Calculated properties

When a two-dimensional (2D) nanosheet of tungsten niobium rhenium sulfide W2NbReS8 is calculated with MACE-MPA-0 (machine-learned potential), the formation energy is -0.80 eV atom⁻¹.

We ran DFT-PBE on monoclinic GaAl2P2As (#8) (remark: doubtful: it includes the strain energy of another functional's geometry) and found that its formation energy is -0.50 eV atom⁻¹.